DFT results

Mn2BeCs2Se4 (#134) was studied in r²SCAN, where its largest site-resolved magnetic moment equals 4.19 μB, its saturation magnetization equals 0.00 T and its energy of the lowest non-ferromagnetic order relative to the ferromagnetic state equals -100 meV per magnetic atom.

Ga2Co3La (#191) was studied in r²SCAN, where its largest site-resolved magnetic moment equals 1.44 μB, its saturation magnetization equals 0.00 T, its absolute DOS spin polarization at EF equals 0.0 % and its energy of the lowest non-ferromagnetic order relative to the ferromagnetic state equals -23.1 meV per magnetic atom.

Mn2SiP3 (#44) was studied in r²SCAN, where its largest site-resolved magnetic moment equals 3.70 μB, its saturation magnetization equals 0.00 T, its absolute DOS spin polarization at EF equals 0.0 % and its energy of the lowest non-ferromagnetic order relative to the ferromagnetic state equals -111.4 meV per magnetic atom.

Fe2RbCl2F5 (#11) was studied in r2SCAN+rVV10, where its largest site-resolved magnetic moment equals 3.91 μB, its saturation magnetization equals 0.00 T and its energy of the lowest non-ferromagnetic order relative to the ferromagnetic state equals -61 meV per magnetic atom.

sodium manganese silicate (#7) was studied in r²SCAN, where its largest site-resolved magnetic moment equals 3.97 μB, its saturation magnetization equals 0.00 T and its energy of the lowest non-ferromagnetic order relative to the ferromagnetic state equals -2 meV per magnetic atom.

FeU4Si3 (#8) was studied in r²SCAN, where its largest site-resolved magnetic moment equals 2.20 μB, its saturation magnetization equals 0.04 T, its absolute DOS spin polarization at EF equals 2 % and its energy of the lowest non-ferromagnetic order relative to the ferromagnetic state equals -14.9 meV per magnetic atom.

Within r2SCAN+U, cobalt dioxide (#115) is found to have a largest site-resolved magnetic moment of 2.78 μB, a saturation magnetization of 0.00 T and an energy of the lowest non-ferromagnetic order relative to the ferromagnetic state of -397 meV per magnetic atom.

Mn7Cs2As4Te2 (#25) was studied in r2SCAN+rVV10, where its largest site-resolved magnetic moment equals 4.13 μB, its saturation magnetization equals 0.15 T and its energy of the lowest non-ferromagnetic order relative to the ferromagnetic state equals -350.6 meV per magnetic atom.

Mn3Si2B3O12 (#230) was studied in r2SCAN+U (remark: the magnetic order is undecided), where its largest site-resolved magnetic moment equals 4.04 μB, its saturation magnetization equals 1.01 T and its absolute DOS spin polarization at EF equals 100 %.

When Ni2GeO4 (Fd-3m) is measured, the ordered moment is 2.2 μB (spinel, for Ni, neutron diffraction). Ni2GeO4 (Fd-3m) was studied in r²SCAN, where its largest site-resolved magnetic moment equals 1.65 μB, its saturation magnetization equals 0.00 T and its energy of the lowest non-ferromagnetic order relative to the ferromagnetic state equals -5 meV per magnetic atom.

Within r2SCAN+U, Be2Ni3F13 (P-1) (remark: the magnetic order is undecided) is found to have a largest site-resolved magnetic moment of 1.02 μB, a saturation magnetization of 0.17 T and an energy of the lowest non-ferromagnetic order relative to the ferromagnetic state of 0.0 meV per magnetic atom.

Within r2SCAN+rVV10, ZnCu2O4 (#227) is found to have a largest site-resolved magnetic moment of 1.04 μB, a saturation magnetization of 0.67 T and an energy of the lowest non-ferromagnetic order relative to the ferromagnetic state of 3 meV per magnetic atom.

Within r2SCAN+U, MgWF6 (R-3) is found to have a largest site-resolved magnetic moment of 0.96 μB, a saturation magnetization of 0.22 T and an energy of the lowest non-ferromagnetic order relative to the ferromagnetic state of 0.0 meV per magnetic atom.

Sr2YCu3O7 (Pmmm) was studied in r²SCAN, where its largest site-resolved magnetic moment equals 0.38 μB, its saturation magnetization equals 0.00 T, its absolute DOS spin polarization at EF equals 0.0 % and its energy of the lowest non-ferromagnetic order relative to the ferromagnetic state equals -19 meV per magnetic atom.

Within r2SCAN+U, V2NbFeO8 (#8) is found to have a largest site-resolved magnetic moment of 3.91 μB, a saturation magnetization of 0.00 T and an energy of the lowest non-ferromagnetic order relative to the ferromagnetic state of -29 meV per magnetic atom.

Measurements on CrS (C2/c) find an ordered moment of 3.4 μB (for Cr, 77 K). Within r2SCAN+rVV10, NiAs-type chromium monosulfide (#194) is found to have a largest site-resolved magnetic moment of 3.32 μB, a saturation magnetization of 0.00 T, an absolute DOS spin polarization at EF of 0.0 % and an energy of the lowest non-ferromagnetic order relative to the ferromagnetic state of -97 meV per magnetic atom.

Within r2SCAN+U, Li2FeScO4 (Imma) is found to have a largest site-resolved magnetic moment of 4.00 μB, a saturation magnetization of 0.00 T and an energy of the lowest non-ferromagnetic order relative to the ferromagnetic state of -6 meV per magnetic atom.

Within r2SCAN+U, SrCr2O4 (Fd-3m) is found to have a largest site-resolved magnetic moment of 2.52 μB, a saturation magnetization of 0.80 T and an energy of the lowest non-ferromagnetic order relative to the ferromagnetic state of 6 meV per magnetic atom.

Within r²SCAN, Ir3Na5O12 (#174) (remark: the magnetic order is undecided) is found to have a largest site-resolved magnetic moment of 0.23 μB, a saturation magnetization of 0.09 T, an absolute DOS spin polarization at EF of 100 % and an energy of the lowest non-ferromagnetic order relative to the ferromagnetic state of 1 meV per magnetic atom.

Within r2SCAN+rVV10, OsSBr7 (#1) is found to have a largest site-resolved magnetic moment of 1.42 μB, a saturation magnetization of 0.00 T and an energy of the lowest non-ferromagnetic order relative to the ferromagnetic state of -46 meV per magnetic atom.

Within HSE, TcMg2O4 (#74) is found to have a largest site-resolved magnetic moment of 1.72 μB, a saturation magnetization of 0.00 T and an energy of the lowest non-ferromagnetic order relative to the ferromagnetic state of -45 meV per magnetic atom.

Within r²SCAN, Mn2Ge (P-62m) is found to have a largest site-resolved magnetic moment of 3.41 μB, a saturation magnetization of 1.73 T, an absolute DOS spin polarization at EF of 61 % and an energy of the lowest non-ferromagnetic order relative to the ferromagnetic state of 57.6 meV per magnetic atom.

Within GGA-PBE, CrLa2BaTe5 (#140) is found to have a largest site-resolved magnetic moment of 3.30 μB, a saturation magnetization of 0.00 T, an absolute DOS spin polarization at EF of 0.0 % and an energy of the lowest non-ferromagnetic order relative to the ferromagnetic state of 0.0 meV per magnetic atom.

Within r²SCAN, MoNiN2 (#194) is found to have a largest site-resolved magnetic moment of 1.47 μB, a saturation magnetization of 0.00 T and an energy of the lowest non-ferromagnetic order relative to the ferromagnetic state of -48.4 meV per magnetic atom.

Within GGA-PBE, MnCo2S4 (#74) is found to have a largest site-resolved magnetic moment of 2.67 μB, a saturation magnetization of 0.17 T and an absolute DOS spin polarization at EF of 21 %.

VNCl (#59) was studied in r2SCAN+rVV10 (remark: the magnetic order is undecided), where its largest site-resolved magnetic moment equals 0.87 μB, its saturation magnetization equals 0.24 T, its absolute DOS spin polarization at EF equals 75 % and its energy of the lowest non-ferromagnetic order relative to the ferromagnetic state equals 0.5 meV per magnetic atom.

SnMn4Sb3 (#194) was studied in r²SCAN, where its largest site-resolved magnetic moment equals 3.89 μB, its saturation magnetization equals 0.98 T, its absolute DOS spin polarization at EF equals 14 % and its energy of the lowest non-ferromagnetic order relative to the ferromagnetic state equals 86 meV per magnetic atom.

Within r²SCAN, BaMn2N2 (I-4m2) is found to have a largest site-resolved magnetic moment of 3.05 μB, a saturation magnetization of 0.00 T, an absolute DOS spin polarization at EF of 0.0 % and an energy of the lowest non-ferromagnetic order relative to the ferromagnetic state of -114 meV per magnetic atom.

V4KO5 (#1) was studied in r2SCAN+U, where its largest site-resolved magnetic moment equals 2.21 μB, its saturation magnetization equals 0.00 T and its energy of the lowest non-ferromagnetic order relative to the ferromagnetic state equals -199 meV per magnetic atom.

Within r2SCAN+U, Zr2MnCl6 (#164) is found to have a largest site-resolved magnetic moment of 4.45 μB, a saturation magnetization of 0.00 T and an energy of the lowest non-ferromagnetic order relative to the ferromagnetic state of -9 meV per magnetic atom.

Within r2SCAN+U, Cs2CoO3 (C2/m) is found to have a largest site-resolved magnetic moment of 2.84 μB, a saturation magnetization of 0.00 T and an energy of the lowest non-ferromagnetic order relative to the ferromagnetic state of -79 meV per magnetic atom.

Within r2SCAN+U, Sn4Ni15Li8O27 (#1) (remark: the magnetic order is undecided) is found to have a largest site-resolved magnetic moment of 1.69 μB, a saturation magnetization of 0.05 T and an energy of the lowest non-ferromagnetic order relative to the ferromagnetic state of -28 meV per magnetic atom.